DFT results

Q: What does rev-vdW-DF2//r²SCAN+rVV10 give for the reaction O-H* + Ti(NMe2)4 → O-Ti(NMe2)3* + HNMe2 (Ti(NMe2)4 = tetrakis(dimethylamido)titanium) at a full inhibitor layer of acetic acid (bound by AcOH + OH* → C2H3O2* + H2O; 4.1 per nm²), less one molecule per cell, on a-TiO₂ with a surface OH coverage of 4.1 per nm² (1.46 nm² surface unit cell) (remark: not checked against measurements; from a constrained structure, not a true saddle; one patch of a glass that a learned potential made)?
A: The transition-state level, with the zero of energy at the separated reactants is -0.71 eV.

Task: estimate the rev-vdW-DF2//r²SCAN+rVV10 result for the reaction O-H* + Zr(NMe2)4 → O-Zr(NMe2)3* + HNMe2 (Zr(NMe2)4 = tetrakis(dimethylamido)zirconium) at a full inhibitor layer of (dimethylamino)trimethylsilane (bound by SiMe3(NMe2) + H* → SiC3H9* + C2H7N; 3.0 per nm²), less one molecule per cell, on hydroxylated monoclinic ZrO₂ (1̄11) surface with a bridging OH density of 4.5 nm⁻² (1.33 nm² surface unit cell) (remark: not checked against measurements; a higher saddle may lie on the way; an unconfirmed saddle).
Answer: transition-state level, with the zero of energy at the separated reactants -0.26 eV, activation energy from the adsorbed state 0.47 eV and shift of the transition-state energy by the inhibitor, inhibited less uninhibited surface, each at its best site 1.74 eV

Task: estimate the optB88-vdW//r²SCAN+rVV10 result for the reaction O-H* + RuCpEt(CO)2 → O-RuEt(CO)2* + CpH (RuCpEt(CO)2 = dicarbonyl(cyclopentadienyl)(ethyl)ruthenium) at a full inhibitor layer of (dimethylamino)trimethylsilane (bound by SiMe3(NMe2) + H* → SiC3H9* + C2H7N; 0.7 per nm²) on amorphous SiO₂ with a methylated surface, used as a model of SiOCH, having 2.8 Si-CH₃ and 1.4 OH per square nanometer (1.45 nm² surface unit cell) (remark: not checked against measurements; one patch of a glass that a learned potential made; the slab may have a lower form).
Answer: transition-state level, with the zero of energy at the separated reactants 0.74 eV, activation energy from the adsorbed state 1.57 eV, shift of the transition-state energy by the inhibitor, inhibited less uninhibited surface, each at its best site 0.47 eV, ΔE_rxn (separated reactants → adsorbed products) 0.26 eV and net reaction energy with reactants and products at infinite separation 1.24 eV

Task: estimate the rev-vdW-DF2//r²SCAN+rVV10 result for the reaction Mo(NtBu)2(NMe2)2 → Mo(NtBu)2(NMe2)* + NMe2* (Mo(NtBu)2(NMe2)2 = bis(tert-butylimido)bis(dimethylamido)molybdenum) at a full inhibitor layer of butanethiol (bound by BuSH → C4H9S* + ½ H2; 5.6 per nm²) on bare TiN(100) (1.78 nm² cell) (remark: not checked against measurements; a surface atom is drawn up, over an unknown barrier; from a constrained structure, not a true saddle; its electronic state is in doubt; the reference layer relaxed to a lower form).
Answer: transition-state level, with the zero of energy at the separated reactants 6.00 eV, activation energy from the adsorbed state 6.50 eV and shift of the transition-state energy by the inhibitor, inhibited less uninhibited surface, each at its best site 8.18 eV

Q: What does optB88-vdW//r²SCAN+rVV10 give for the reaction HfCp(NMe2)3 → Hf(C5H5)(NMe2)2* + NMe2* (HfCp(NMe2)3 = (cyclopentadienyl)tris(dimethylamido)hafnium) at a full inhibitor layer of butanoic acid (bound by nPrCOOH → C4H7O* + O* + ½ H2; 4.0 per nm²) on bare W(110) slab (1.48 nm² surface unit cell) (remark: not checked against measurements; from a constrained structure, not a true saddle)?
A: The transition-state level, with the zero of energy at the separated reactants is 2.13 eV, the activation energy from the adsorbed state is 3.45 eV and the shift of the transition-state energy by the inhibitor, inhibited less uninhibited surface, each at its best site is 4.36 eV.

Q: What does r²SCAN+rVV10 give for the reaction O-H* + MoO2Br2 → O-MoOBr2(OH)* on a-Ta₂O₅ with a surface OH coverage of 4.7 per nm² (1.27 nm² surface unit cell) (remark: this method missed its lab check on barriers; a higher saddle may lie on the way; one patch of a glass that a learned potential made; other bonds change too; the slab has a lower form)?
A: The transition-state level, with the zero of energy at the separated reactants is -1.39 eV.

Task: estimate the r²SCAN+rVV10 result for the reaction [C2H5O]* + MoCl5 → Cl* + [C2H5O]MoCl4 at a full inhibitor layer of ethanol (bound by EtOH + OH* → C2H5O* + H2O; 5.4 per nm²) on a-Al₂O₃ with a surface OH coverage of 7.2 per nm² (1.11 nm² surface unit cell) (remark: not checked against measurements; from a constrained structure, not a true saddle; one patch of a glass that a learned potential made; the slab has a lower form).
Answer: transition-state level, with the zero of energy at the separated reactants -0.58 eV and activation energy from the adsorbed state 0.44 eV

Task: estimate the optB88-vdW//r²SCAN+rVV10 result for the reaction MoF6 → MoF5* + F* (with one of the surface's O pulled off it and onto the Mo in the product's settled form) on a-HfO₂ with a surface OH coverage of 6.7 per nm² (1.19 nm² surface unit cell) (remark: r2SCAN+rVV10 missed its lab check on barriers; a higher saddle may lie on the way; one patch of a glass that a learned potential made; other bonds change too).
Answer: transition-state level, with the zero of energy at the separated reactants -1.76 eV

Task: estimate the HSE06-D3(BJ)//r²SCAN+rVV10 result for the reaction N-H* + MoO2Cl2 → N-MoO2Cl* + HCl at a full inhibitor layer of hexafluoroacetylacetone (enol) (bound by Hhfac + NH2* → C5HO2F6* + NH3; 1.7 per nm²) on amorphous Si₃N₄ with 4.3×10¹⁴ cm⁻² NH₂ and 4.3×10¹⁴ cm⁻² NH (1.16 nm² surface unit cell) (remark: not checked against measurements; its edge-sharing tetrahedra may be unusually reactive; one patch of a glass that a learned potential made; the slab has a lower form).
Answer: transition-state level, with the zero of energy at the separated reactants 0.55 eV, activation energy from the adsorbed state 0.99 eV, ΔE_rxn (separated reactants → adsorbed products) 0.21 eV and net reaction energy with reactants and products at infinite separation 0.39 eV

Task: estimate the optB88-vdW//r²SCAN+rVV10 result for the reaction HfCp(NMe2)3 → Hf(C5H5)(NMe2)2* + NMe2* (HfCp(NMe2)3 = (cyclopentadienyl)tris(dimethylamido)hafnium) at a full inhibitor layer of CF3COOH (bound by CF3COOH → C2O2F3* + ½ H2; 6.1 per nm²), less one molecule per cell, on bare Cu(111) slab (1.48 nm² surface unit cell) (remark: not checked against measurements; a surface atom is drawn up, over an unknown barrier; from a constrained structure, not a true saddle; the inhibitors move aside, over an unknown barrier).
Answer: transition-state level, with the zero of energy at the separated reactants 0.11 eV and shift of the transition-state energy by the inhibitor, inhibited less uninhibited surface, each at its best site 0.51 eV

Q: What does PBE0-D3(BJ) on r²SCAN+rVV10 geometries give for the reaction Si-C + H2S → Si-SH + H-C of one molecule with one Si-C bond in amorphous SiCN:H dielectric whose H atomic fraction is 39% (represented by Si₃₆N₂₂C₂₈H₅₄) (at one 1.92 Å Si–C linkage selected for a low-energy saddle point, target Si bonded to 2 N and 2 C, leaving C to 1 H and 3 Si, with Si–C–X angles of 93°, 102° and 146°) (remark: barely checked against measurements; the glass is a bond-switching model; probably about 0.2 eV too low, to judge by coupled cluster on molecules; a higher saddle may lie on the way)?
A: The barrier height ΔE‡ relative to the infinitely separated molecule and glass is 0.60 eV and the reaction barrier measured from the molecule's most stable state beside the bond is 1.12 eV.

Task: estimate the HSE06-D3(BJ)//r²SCAN+rVV10 with a CCSD(T) cluster correction result for the etch step (*Si)GeCl3 + H(g) → *Si• + GeHCl3(g) (H• breaking the last Ge-Si back bond, from the Ge side) on (111) surface of silicon with one H atop every top-layer Si atom (surface unit cell of 1.15 nm²) (remark: this method missed its lab check on barriers; semilocal DFT tends to lower or remove radicals' barriers; the saddle covers only a later part of the step).
Answer: relative energy of the transition state, with the separated reactants as zero 0.13 eV

Q: What does r²SCAN+rVV10 give for the reaction Mo(NtBu)2(NMe2)2 → Mo(NtBu)(NMe2)2* + NtBu* (Mo(NtBu)2(NMe2)2 = bis(tert-butylimido)bis(dimethylamido)molybdenum) at a full inhibitor layer of butylphosphonic acid (bound by BuPO3H2 → PC4H10O3* + ½ H2; 5.9 per nm²), less one molecule per cell, on bare Mo(110) slab (1.54 nm² surface unit cell) (remark: not checked against measurements; a structure isn't fully relaxed; a surface atom is drawn up, over an unknown barrier; from a constrained structure, not a true saddle; its electronic state is in doubt; the reference layer relaxed to a lower form)?
A: The transition-state level, with the zero of energy at the separated reactants is 7.10 eV, the activation energy from the adsorbed state is 7.78 eV and the shift of the transition-state energy by the inhibitor, inhibited less uninhibited surface, each at its best site is 11.93 eV.

Task: estimate the r²SCAN+rVV10 result for the reaction Ge-S + H2O → Ge-OH + H-S of one molecule with one Ge-S bond in GeS₂ in the amorphous state (scission of a representative 2.22 Å bond, with 4 S around the attacked germanium and 2 Ge subtending 100° at the leaving sulfur) (remark: barely checked against measurements; a learned potential made the glass; probably about 0.2 eV too low, to judge by coupled cluster on molecules; a higher saddle may lie on the way).
Answer: barrier height ΔE‡ relative to the infinitely separated molecule and glass 0.71 eV and reaction barrier measured from the molecule's most stable state beside the bond 1.02 eV

Q: What does r²SCAN+rVV10 give for the reaction [C5H7O2]* + HfCp2Cl2 → Cl* + [C5H7O2]Hf(C5H5)2Cl* (HfCp2Cl2 = dichlorobis(cyclopentadienyl)hafnium) at a full inhibitor layer of acetylacetone (enol) (bound by Hacac → C5H7O2* + ½ H2; 2.5 per nm²), less one molecule per cell, on bare Ru(0001) slab (1.57 nm² surface unit cell) (remark: not checked against measurements)?
A: The transition-state level, with the zero of energy at the separated reactants is -0.54 eV, the activation energy from the adsorbed state is 0.62 eV and the ΔE_rxn (separated reactants → adsorbed products) is -1.34 eV.

Q: What does r²SCAN+rVV10 give for the reaction Ru(dmpd)2 → C14H21Ru* + H* (by C-H scission, on the surface's metal atoms; Ru(dmpd)2 = bis(2,4-dimethylpentadienyl)ruthenium) on bare cubic TaN(100), distorted (1.54 nm² cell) (remark: this method missed its lab check on barriers; its electronic state is in doubt; other bonds change too; the ideal slab's distortion is peculiar to this cell)?
A: The transition-state level, with the zero of energy at the separated reactants is -4.37 eV.

Q: What does rev-vdW-DF2//r²SCAN+rVV10 give for the reaction MoCl5 → MoCl4* + Cl* at a full inhibitor layer of aniline (bound by aniline → aniline*; 1.8 per nm²), less one molecule per cell, on bare Pt(111) slab (1.67 nm² surface unit cell) (remark: not checked against measurements)?
A: The transition-state level, with the zero of energy at the separated reactants is -2.88 eV, the activation energy from the adsorbed state is 0.08 eV and the shift of the transition-state energy by the inhibitor, inhibited less uninhibited surface, each at its best site is -0.52 eV.

Task: estimate the r²SCAN+rVV10 result for the reaction SiMe3(NMe2) → SiMe3* + NMe2* (SiMe3(NMe2) = (dimethylamino)trimethylsilane) on hydroxylated w-ZnO(0001) with 5.6 bridging OH nm⁻² (1.08 nm² surface unit cell) (remark: this method missed its lab check on barriers; the polar slab has an unscreened field; the saddle may be that of another motion).
Answer: transition-state level, with the zero of energy at the separated reactants -0.38 eV

Task: estimate the optB88-vdW//r²SCAN+rVV10 result for the reaction O-H* + HfCl4 → O-HfCl3* + HCl at a full inhibitor layer of aniline (bound by aniline + OH* → C6H6N* + H2O; 4.2 per nm²), less one molecule per cell, on Cu2O(100) with 5.6 bridging OH per nm² (a model of copper's native oxide) (1.43 nm² cell) (remark: not checked against measurements).
Answer: transition-state level, with the zero of energy at the separated reactants -0.51 eV, activation energy from the adsorbed state 0.73 eV, shift of the transition-state energy by the inhibitor, inhibited less uninhibited surface, each at its best site 0.17 eV, ΔE_rxn (separated reactants → adsorbed products) -0.72 eV and net reaction energy with reactants and products at infinite separation -0.55 eV

Task: estimate the PBE0-D3(BJ) on r²SCAN+rVV10 geometries result for the reaction Si-C + HF → Si-F + H-C of one molecule with one Si-C bond in organosilicate glass (SiCOH) with 25% of its bridges as Si-CH₂-Si (Si₃₂C₁₆O₄₈H₃₂ model) (at one 1.86 Å Si–C linkage selected for a low-energy saddle point, target Si bonded to 2 O and 2 C, leaving C to 2 H and 2 Si, with Si–C–X angles of 105°, 106° and 126°) (remark: barely checked against measurements; the glass is a bond-switching model; probably about 0.2 eV too low, to judge by coupled cluster on molecules).
Answer: barrier height ΔE‡ relative to the infinitely separated molecule and glass 1.34 eV and reaction barrier measured from the molecule's most stable state beside the bond 1.63 eV